First-principles data

r²SCAN+rVV10 on rescaled rev-vdW-DF2 geometries gives the Hf_Si defect in the topmost plane of the Si-terminated (021) surface of ZrSi₂ (lattice constants c < a < b) (remark: the same calculation in rev-vdW-DF2 missed its lab check on pure metals) an E_f(Hf_Si) with respect to solid Hf and Si of 2.08 eV and an E_seg (vs. equivalent site 5.6 Å deep, negative when this site is preferred) of 0.49 eV.
r2SCAN meta-GGA predicts that an O atom (bonded to 1 In, 1 Ga and 1 Zn; 3.79 Å from the defect) (the higher in shift of 2 such) at interstitial H (charge +1; as a hydroxyl; nearest metals Zn at 2.5 Å, Zn at 2.5 Å, Zn at 2.6 Å, In at 2.7 Å and In at 3.2 Å) in amorphous In-Ga-Zn-O (In:Ga:Zn = 2:1:3) (remark: not checked against measurements; a learned potential made the glass; includes a lasting rearrangement of the glass; without the cell's charged background, about 0.2 eV higher per unit of positive charge; with the core hole its sign may differ) has an initial-state oxygen 1s core-electron binding energy minus its mean value in the film without defects of 0.09 eV and an O 1s binding energy shift without final-state effects, relative to the same atom in the absence of the defect of 0.04 eV.
r2SCAN meta-GGA gives an In atom (bonded to 5 O; 3.65 Å from the defect) at an O vacancy with one H 2.1 Å away (charge -1; as H on metal; the missing O was bonded to 3 In; the metals nearest to the vacant site are In at 1.6 Å, In at 1.8 Å, In at 2.1 Å, In at 3.6 Å and In at 3.8 Å) in amorphous In₂O₃ (a-In₂O₃) (remark: not checked against measurements; a learned potential made the glass; it may ionize in a larger cell; metals trap two of the electrons, and in HSE06 such forms are almost never as stable as charge +1; without the cell's charged background, about 0.2 eV higher per unit of positive charge; with the core hole its sign may differ) an initial-state indium 1s core-electron binding energy minus its mean value in the film without defects of -0.12 eV and an In 1s binding energy shift without final-state effects, relative to the same atom in the absence of the defect of 0.01 eV.
optB88-vdW//rev-vdW-DF2 predicts that the reaction NiCp(NO)* → Ni(cyclo[CCHCHCHCH])(NO)* + H* on Ni-terminated δ-Ni2Si(100) (axes b < a < c) precovered with 5.7 CH3 per nm² (surface cell area 1.05 nm²) (remark: the same calculation in rev-vdW-DF2 missed its lab check on clean surfaces' barriers; the layer rearranges into a higher form than its reference, and a lower one may exist) has an activation energy from the adsorbed reactant of 1.48 eV and a TS energy vs. gas-phase reactant of -0.25 eV.
transition-state theory on HSE06-D3(BJ)//r²SCAN+rVV10 gives the etch step CCl4(g) → CCl3 (near the surface, with no covalent bond to it) + Cl (on 1 Al), with the surface's Al-O formed, where the CCl3 is held as a cation (CCl4 breaking its C-Cl bond) on bare a-Al₂O₃ (1.11 nm² surface cell) (remark: not checked against measurements; one patch of a glass that a learned potential made) a log₁₀[r(1 Torr, 250 °C)/s⁻¹] for reaction from the gas phase (r per free site) of 2.9, a log₁₀[r(1 Torr, 600 °C)/s⁻¹] for reaction from the gas phase (r per free site) of 2.4, a log₁₀ of the surface reaction rate constant k (s⁻¹) from the adsorbed state at 25 °C of 4.0, a log₁₀ of the surface reaction rate constant k (s⁻¹) from the adsorbed state at 250 °C of 7.6 and a log₁₀ of the surface reaction rate constant k (s⁻¹) from the adsorbed state at 600 °C of 9.6.
G0W0@ωB97X-D3(BJ)//ωB97X-D3(BJ) gives gaseous Sn(NH2)2 (name: diamidotin) an E_B of occupied level 1 (numbered from the HOMO, degenerate levels grouped) of 9.0 eV.
r2SCAN meta-GGA predicts that an In atom (bonded to 6 O; 3.34 Å from the defect) at interstitial H (charge -1; as H on metal; nearest metals In at 1.9 Å, In at 1.9 Å, Ga at 2.3 Å, In at 3.2 Å and Ga at 3.3 Å) in amorphous In-Ga oxide (In:Ga = 2:1) (remark: such values missed their lab check, which had only other elements; a learned potential made the glass; usually not the lowest form at this charge) has a ¹¹⁵In C_Q of 169 MHz and a η (EFG) of 0.41.
HSE06 ΔSCF gives an O atom (bonded to 2 Si at 1.61 to 1.67 Å with an angle of 131°; 3.1 Å from the defect's centre; 1.5 Å into the amorphous SiO2 from the interface) at a Si dangling bond (backed by two Si and one Ge, a centre of the Pb family) (charge -1; 0.7 Å into the Si0.5Ge0.5 from the interface) in a stack of SiO₂ on Si₀.₅Ge₀.₅(001) pseudomorphic to Si (remark: atoms' shifts narrowly missed their lab check; one small model of the interface; the alloy is an ordered stand-in) an O 1s core-level shift (CLS) referenced to the same atom in the defect-free cell of -0.67 eV.
r²SCAN on r²SCAN+rVV10 geometries predicts that a surface O atom (bonded to 3 Ti, and to Hf of the adsorbate; 0.2 Å above the adsorbate-free surface's top heavy atom) beside reacted Hf(NEtMe)4 (turned into C12H35HfN4 (with H3 from the slab, on O)) on TiN(111) with a mixed O/OH termination (O:OH = 2:1) filling all sites of the next N layer (adsorbate coverage of 0.62 per nm²) (remark: an idealized termination; other products may be lower; the hole is probably overscreened in this small cell) has a q_Bader(O) with the core hole (hole charge included) of -0.85 e.
LAK on r²SCAN geometries gives a Zn atom (with a share of the trapped electrons; neighbours O at 2.00, 2.00 and 2.09 Å; nearest metal Zn at 2.43 Å; 2.25 Å from the defect) at interstitial H (charge -1; as a hydroxyl; nearest metals Zn at 2.2 Å, Zn at 2.4 Å, Zn at 2.4 Å, Zn at 2.4 Å and Zn at 2.8 Å) in Ga-Zn-O in the amorphous phase (Ga:Zn at. ratio 1:5) (remark: such values missed their lab check; a learned potential made the glass; it may ionize in a larger cell; metals trap two of the electrons, and in HSE06 such forms are almost never as stable as charge +1; includes a lasting rearrangement of the glass) an electric quadrupole interaction constant C_Q(⁶⁷Zn) of 16.6 MHz and a η (EFG) of 0.45.
DD-PBE0 gives amorphous indium tin oxide (In:Sn = 5:1 in atomic ratio) with interstitial hydrogen (average over sites) (remark: a learned potential made the glass; not checked against measurements; some of its traps are shallow in r2SCAN, and may ionise in a larger cell) an energy of a hydroxyl group with two neighbouring trapped electrons, referenced to the hydride (net charge -1) of -0.58 eV.
RPBE on r²SCAN geometries gives vacancy-mediated germanium diffusion in Al₃Ni₂ [P3̄m1] (solute Ge substituted for Ni plus an Ni vacancy as the starting pair, whose minimum-energy configuration has Ge on the Al site, rich conditions bounded by the pure elements or by vacancies forming spontaneously, ignoring competing phases) (remark: the same calculation in r2SCAN missed its lab check; an upper bound; diffusion in real samples may be far faster) a diffusion activation energy at the equilibrium vacancy concentration under Ni-rich conditions of 4.22 eV and a diffusion activation energy at the equilibrium vacancy concentration under Al-rich conditions of 2.73 eV.
rev-vdW-DF2 predicts that the reaction H2* → 2 H* on Al/Sc-terminated Al3Sc(111) precovered with 6.0 I per nm² (1.16 nm² cell) has a transition-state H–H bond length for the bond being broken of 1.01 Å, a TS imaginary mode frequency with a frozen slab (absolute value) of 767 cm-1, a total net Bader charge of the adsorbed species in the TS geometry of -0.63 e and a zero-point energy correction to the forward activation energy of -0.01 eV.
r²SCAN+rVV10 gives the band of the O-H stretch of weakly hydrogen-bonded OH bonded to Si (the higher in wavenumber of 2 such; one mode per cell) at the reacting site before the step O-H* + Ir(MeCp)(chd) → O-Ir(chd)* + MeCpH (chd = 1,3-cyclohexadiene) on α-cristobalite SiO₂(101) surface with 4.9 single silanol groups per nm² (cell area 1.6 nm²) an average length of the bonds undergoing the stretching vibration of 0.964 Å, a Cartesian spring constant between the bonded atoms along the internuclear axis of 48.9 eV/Å² and a H···O hydrogen-bond length of 2.55 Å.
LAK on r²SCAN geometries predicts that an H atom (neighbours Zn at 1.61 Å (which has 3 O), Zn at 1.87 Å (4 O); nearest O at 2.69 and 2.83 Å) at an O vacancy holding one H (charge -1; as H on metal; the missing O was bonded to 2 Ga and 2 Zn; nearest metals Zn at 1.8 Å, Zn at 2.2 Å, Ga at 2.7 Å, Ga at 3.1 Å and Ga at 3.4 Å) in amorphous In-Ga-Zn-O (In:Ga:Zn = 1:3:6) (remark: such values missed their lab check, which had only other elements; a learned potential made the glass; it may ionize in a larger cell; metals trap two of the electrons, and in HSE06 such forms are almost never as stable as charge +1) has a NQCC C_Q for ²H of 0.072 MHz and a η (EFG) of 0.11.
PBEsol ΔSCF on r²SCAN+rVV10 geometries predicts that a Cl atom (in Cl3HOTa; bonded to Ta; accepting an H bond from O; one of 2 alike) of the adsorbed product of the step O-TaCl4* + H2O → O-TaCl3(OH)* + HCl (earlier: TaCl5 binds at O-H and loses Cl as HCl) on amorphous InGaZnO4 with 6.9 OH per nm² (coverage 0.86 per nm²) (remark: not checked against measurements; one small patch, and a learned potential made the glass; the surface is metastable, as it has a lower form; the product may have lower forms) has a core-level Cl 2p3/2 binding-energy shift relative to Cl bonded to Ta in gaseous TaCl₅, a mean over 5 such atoms of -2.42 eV.